Calculated properties

the reaction Ru(acac)3* + O* → Ru(CH3C(O)CHC(CH2)O)(acac)2* + OH* on Ru(10-11) (acac: acetylacetonate) was studied in RPBE//rev-vdW-DF2 (remark: this method puts whole depositions too far uphill; close to its periodic image, so may depend on the cell's size), where its Δ_rE for separately adsorbed species equals -0.05 eV.
The reaction N-H* + SiMe2(NMe2)2 → N-SiMe2(NMe2)* + HNMe2 (SiMe2(NMe2)2 = bis(dimethylamino)dimethylsilane) on AlN(0001) with 0.75 ML NH2 + 0.25 ML NH3 on the surface Al atoms (1.00 nm² periodic slab model) was studied in rev-vdW-DF2//r²SCAN+rVV10 (remark: not checked against measurements; includes a surface proton's move; the polar slab has an unscreened field), where its reaction energy from the separated reactants to the adsorbed products equals 0.45 eV, its energy of the separated products relative to the separated reactants equals 0.91 eV and its desorption energy E_des of the gas-phase product equals 0.47 eV.
Within HSE06-D3(BJ)//r²SCAN+rVV10, the reaction Mo(CO)6 → Mo(CO)5* + CO at a full inhibitor layer of acetic acid (bound by AcOH + OH* → C2H3O2* + H2O; 5.4 per nm²) on amorphous Al2O3 with 7.2 OH per nm² (1.11 nm² cell) (remark: not checked against measurements; a surface atom is drawn up, over an unknown barrier; one patch of a glass that a learned potential made; the reference layer relaxed to a lower form; the slab has a lower form) is found to have a reaction energy from the separated reactants to the adsorbed products of 1.30 eV and an energy of the separated products relative to the separated reactants of 1.49 eV.
The reaction MoO2Cl2 → MoO2Cl* + Cl* (dissociative adsorption) on bare surface of amorphous HfO2 (computational cell spanning 1.19 nm^2) was studied in HSE06-D3(BJ)//r²SCAN+rVV10 (remark: not checked against measurements; one patch of a glass that a learned potential made), where its relative energy of the product (non-interacting reactants taken as zero) equals -2.95 eV and its reaction energy (from the separated reactants to the product, at the best site found) equals -3.90 eV.
Within optB88-vdW//rev-vdW-DF2, BHOH* → BOH* + H* on Mo(110) (remark: not checked against measurements) is found to have a Δ_rE for separately adsorbed species of -0.15 eV.
H atom transfer from adsorbed SiH3F to the Si-terminated C54-TiSi2(111) surface, leaving SiH2F* was studied in rev-vdW-DF2 (remark: not checked against measurements), where its Δ_rE for separately adsorbed species equals -0.25 eV.
Within rev-vdW-DF2 on r²SCAN+rVV10 geometries, the reaction Si-O + HF → Si-F + H-O of one molecule with one Si-O bond in amorphous-phase Si2N2O (for one 1.63 Å Si–O bond selected for low transition-state energy, attacked Si coordinated by 3 O and 1 N, leaving O by 2 Si, Si–O–Si angle 122°) (remark: the same calculation in r2SCAN+rVV10 missed its lab check on reaction energies; a learned potential made the glass; the attacked bond doesn't fully break) is found to have a ΔE_r with respect to the isolated gas molecule and the empty glass host (exothermic if < 0) of -0.57 eV.
the reaction N(CH3)3* → CH3N(CH2)CH3* + H* on Al/Co-terminated CoAl(110) was studied in rev-vdW-DF2 (remark: not checked against measurements), where its Δ_rE for separately adsorbed species equals -0.44 eV.
The reaction H2O(g) → OH* + H* (dissociative adsorption; OH goes to the Si atom and H to the C atom) at an atom of a step's edge and the lower terrace's nearest (bare C and bare Si) on bilayer-stepped 4H-SiC(0001), otherwise H-saturated (2.62 nm² simulation cell) was studied in rev-vdW-DF2//r²SCAN+rVV10 (remark: not checked against measurements), where its energy change on going from the separated reactants to the product equals -4.52 eV.
the reaction H2* → 2 H* on Mo/N-terminated β-Mo2N(001) was studied in RPBE//rev-vdW-DF2 (remark: not checked against measurements), where its Δ_rE for separately adsorbed species equals -0.26 eV.
Within ωB97M-V//r²SCAN+rVV10, the reaction OH* + OctSH → C8H17S* + H2O (OctSH = 1-octanethiol) on a-SiO2 (4.1 OH/nm²) (2.90 nm² periodic slab model) (remark: not checked against measurements; one patch of a glass that a learned potential made; the slab has a lower form) is found to have a reaction energy from the separated reactants to the adsorbed products of -0.63 eV, an energy of the separated products relative to the separated reactants of -0.13 eV and a desorption energy E_des of the gas-phase product of 0.50 eV.
N(CH3)2* + N2H4* -> HN(CH3)2* + NH2NH* on Hf/N-terminated HfN (100) was studied in RPBE//rev-vdW-DF2 (remark: not checked against measurements; the program warned about an electronic state), where its Δ_rE for separately adsorbed species equals -0.22 eV.
Within r²SCAN+rVV10//rev-vdW-DF2, CHNH2* → CHNH* + H* on the Si-terminated NbSi2(10-12) surface (remark: not checked against measurements; the surface itself rearranges) is found to have a Δ_rE for separately adsorbed species of -0.38 eV.
Within optB88-vdW//rev-vdW-DF2, CHC(ads) → CH(ads) + C(ads) on Ir(111) (remark: not checked against measurements) is found to have a Δ_rE for separately adsorbed species of -0.68 eV.
surface decomposition of AlI4* to AlI3* + I* on the Al termination of θ-CuAl2(001) was studied in RPBE//rev-vdW-DF2 (remark: this method puts whole depositions too far uphill; an adsorbate has partly split), where its Δ_rE for separately adsorbed species equals -0.31 eV.
Within r²SCAN+rVV10, the reaction Br* + H* → HBr(g) (recombinative desorption) at facing atoms of two dimer rows (Ge-Br and Ge-H) on otherwise H-covered Si(001)-2×1 (2.36 nm² cell) (remark: not checked against measurements; a state with two lone dangling bonds may have a lower, spin-polarized form) is found to have a ΔE to the non-interacting products (reaction energy) of 2.63 eV.
The reaction [C4H9O3P]H* + Hf(NMe2)4 → [C4H9O3P]Hf(NMe2)3* + HNMe2 (Hf(NMe2)4 = tetrakis(dimethylamido)hafnium) at a full inhibitor layer of butylphosphonic acid (bound by BuPO3H2 → PC4H10O3* + ½ H2; 5.6 per nm²), less one molecule per cell, on clean (100)-oriented TiN surface (1.78 nm² periodic slab model) was studied in rev-vdW-DF2//r²SCAN+rVV10 (remark: not checked against measurements), where its reaction energy from the separated reactants to the adsorbed products equals 1.51 eV and its energy of the separated products relative to the separated reactants equals 0.91 eV.
the reaction Ti(C2H5)(CH3)Cl2* → Ti(CH3)Cl2* + C2H5* on Al-terminated γ-TiAl(110) was studied in r²SCAN+rVV10//rev-vdW-DF2 (remark: this method puts whole depositions too far uphill; the energy of spin polarization is rev-vdW-DF2's; the slab's lower magnetic state isn't used), where its Δ_rE for separately adsorbed species equals 0.45 eV.
The reaction N-H* + Ru(tmm)(CO)3 → N-Ru(CO)3(tmm·H)* (Ru(tmm)(CO)3 = tricarbonyl(trimethylenemethane)ruthenium) at a full inhibitor layer of butanal (bound by butanal → C4H8O*; 0.9 per nm²) on a-Si3N4 with an areal density of 4.3 per nm² for NH2 and 4.3 per nm² for NH (1.16 nm² periodic slab model) was studied in optB88-vdW//r²SCAN+rVV10 (remark: not checked against measurements; its edge-sharing tetrahedra may be unusually reactive; one patch of a glass that a learned potential made; the slab has a lower form), where its reaction energy from the separated reactants to the adsorbed products equals -0.51 eV.
Si2Cl6* ⟶ 2 SiCl3* on tetragonal MoSi2(112) with Si termination was studied in optB88-vdW//rev-vdW-DF2 (remark: not checked against measurements), where its Δ_rE for separately adsorbed species equals -1.69 eV.
breakdown of CH3C(CH2)NC(CH3)N already adsorbed on copper (111) into CH3C(CH2)N* and CH3CN* was studied in optB88-vdW//rev-vdW-DF2 (remark: not checked against measurements), where its Δ_rE for separately adsorbed species equals 0.71 eV.
Within optB88-vdW//rev-vdW-DF2, the reaction SiHBr2* → SiBr2* + H* on Si-terminated TiSi(210) (axes b < c < a) (remark: not checked against measurements) is found to have a Δ_rE for separately adsorbed species of 0.12 eV.
Within RPBE//rev-vdW-DF2, CH3N(C)CH3* → CH3N(C)CH2* + H* on W(110) (remark: not checked against measurements) is found to have a Δ_rE for separately adsorbed species of -0.26 eV.
Within r²SCAN+rVV10//rev-vdW-DF2, IrCl(CO)* → IrCl* + CO* on Si-terminated IrSi(011) (b < a < c) (remark: this method puts whole depositions too far uphill) is found to have a Δ_rE for separately adsorbed species of 0.70 eV.
The reaction Cl* + H* → HCl(g) (recombinative desorption) at the two atoms of one dimer (Si-Cl and Si-H) on H-covered silicon (001) surface with 2×1 periodicity, apart from the reaction site, containing one As atom in the nearest like top-layer site not bonded to the reaction site (hydrogen-free arsenic atom, 2.36 nm² lateral cell) was studied in r²SCAN+rVV10 (remark: not checked against measurements), where its ΔE to the non-interacting products (reaction energy) equals 3.05 eV, its reaction energy to the adsorbed products, before desorption equals 2.74 eV and its desorption energy E_des (gaseous product) equals 0.31 eV.
The reaction MoCl5 → MoCl4* + Cl* (opening one of the surface's Si-Si bonds) on Si(100)-(2×1), with one H on each dimer atom (1.18 nm² cell) was studied in HSE06-D3(BJ)//r²SCAN+rVV10 (remark: not checked against measurements), where its reaction energy from the separated reactants to the adsorbed products equals -1.13 eV.